Simulation summary

When MgLaRhGe$_{2}$ (100) (I$\bar{4}$m2) (12.5 Å film) is calculated with HSE06 hybrid DFT, the density of states within about 0.2 eV of the Fermi energy is 0.393 states/eV per atom.

We ran r2SCAN meta-GGA on FeCo$_{2}$PdNi$_{4}$ (P$\bar{4}$m2) and found that its a is 3.617 Å and its unit-cell parameter c is 6.965 Å.